DFT results

| crystal | symmetry | method | remark | result |
|---|---|---|---|---|
| Mn2PtAl | No. 31 | r2SCAN | - | largest site-resolved magnetic moment 3.80 μ_B; magnetic polarization J 0.05 T; spin polarization ratio at the Fermi energy (absolute value) 7 %; energy by which FM order is favored over the best competing order -194 meV per magnetic atom |
| NbCrPt5 | P6/mmm | r2SCAN | - | largest site-resolved magnetic moment 2.94 μ_B; magnetic polarization J 0.00 T; spin polarization ratio at the Fermi energy (absolute value) 0.00 %; energy by which FM order is favored over the best competing order -90 meV per magnetic atom |
| Sr3IrO5 | No. 15 | HSE06 | - | largest site-resolved magnetic moment 0.51 μ_B; magnetic polarization J 0.00 T; energy by which FM order is favored over the best competing order -6 meV per magnetic atom |
| Li7Mn9Rh7O32 | Cm | r²SCAN+U | the magnetic order is undecided | largest site-resolved magnetic moment 2.70 μ_B; magnetic polarization J 0.55 T; energy by which FM order is favored over the best competing order 0.0 meV per magnetic atom |
| NiAl2O3(O2) | No. 15 | r²SCAN+U | - | largest site-resolved magnetic moment 1.68 μ_B; energy by which FM order is favored over the best competing order -11 meV per magnetic atom |
| Mn3PdF8 | No. 3 | r²SCAN+U | - | largest site-resolved magnetic moment 4.24 μ_B; magnetic polarization J 0.22 T; energy by which FM order is favored over the best competing order -51 meV per magnetic atom |
| Mn3Co4Ge | No. 123 | r2SCAN | - | largest site-resolved magnetic moment 3.14 μ_B; magnetic polarization J 1.65 T; spin polarization ratio at the Fermi energy (absolute value) 92 %; energy by which FM order is favored over the best competing order 42 meV per magnetic atom |
| Ni4Pd5 | No. 139 | r2SCAN | - | largest site-resolved magnetic moment 0.99 μ_B; magnetic polarization J 0.49 T; spin polarization ratio at the Fermi energy (absolute value) 80 %; energy by which FM order is favored over the best competing order 62 meV per magnetic atom |